DD-PBE0 on HSE06 geometries run on 4H-SiC in P63mc, vacancy of C next to interstitial H, 4H polytype, charge 0, spin 1/2, on the quasi-cubic site of C, about Cs symmetry, nucleus: Si with 4 C at 1.88 to 1.90 Å, 3.14 Å from the atom with the most spin (remark: the isotropic part lacks core polarization) finished: A_iso(²⁹Si) = -14.1 MHz, anisotropic ²⁹Si hyperfine constant b (A∥ = a + 2b) = -1.07 MHz
DFT-HSE06 run on beta-Si3N4, V_{Si}, charge 0, spin 1, about Cs symmetry, nucleus: Si with 4 N at 1.71 to 1.74 Å, 1.71 Å from the atom with the most spin, mean of 2 alike (remark: the isotropic part lacks core polarization) finished: A_iso(²⁹Si) = 14.8 MHz, anisotropic ²⁹Si hyperfine constant b (A∥ = a + 2b) = -0.34 MHz
PBEsol on HSE06 geometries run on diamond cubic Si, Pt_{Si}, charge +1, spin 1/2, about C3v symmetry, nucleus: Si with 4 Si at 2.35 to 2.36 Å, 5.88 Å from the atom with the most spin, mean of 3 alike (remark: the isotropic part lacks core polarization) finished: A_iso(²⁹Si) = -4.58 MHz, anisotropic ²⁹Si hyperfine constant b (A∥ = a + 2b) = -1.46 MHz
DD-PBE0 on HSE06 geometries run on sinoite (Si2N2O), B_{Si}, charge 0, spin 1/2, about C1 symmetry, nucleus: Si with 1 O at 1.61 Å and 3 N at 1.69 to 1.81 Å, 1.81 Å from the atom with the most spin, mean of 2 alike (remark: the isotropic part lacks core polarization) finished: A_iso(²⁹Si) = 28.5 MHz, anisotropic ²⁹Si hyperfine constant b (A∥ = a + 2b) = 0.32 MHz
DFT-HSE06 run on α-quartz SiO2 in P3_221, Pt_{i}, charge -1, spin 1/2, about C1 symmetry, nucleus: Si with 4 O at 1.66 to 1.86 Å and 1 Pt at 2.20 Å, 2.2 Å from the atom with the most spin (remark: this charge is never the stable one; the isotropic part lacks core polarization) finished: A_iso(²⁹Si) = -92.4 MHz, anisotropic ²⁹Si hyperfine constant b (A∥ = a + 2b) = -6.39 MHz